First-principles data

When HfZr₅C₅ (C2/m) is calculated with r2SCAN, the bulk elastic modulus is 203 GPa. When Y2Cu2Sn (P4/mbm) is calculated with r2SCAN, the bulk elastic modulus is 80 GPa.